Computed values

Formula	System	Method	Remark	net unpaired spin inside the atomic Voronoi polyhedron [electrons]
monoclinic HfO2	point defect Co_{i}, charge +3, spin 1, about Ci symmetry, nucleus: Hf with 7 O at 2.01 to 2.30 Å, 4.72 Å from the atom with the most spin, mean of 2 alike	PBEsol on HSE06 geometries	another electronic state than HSE06's	0.004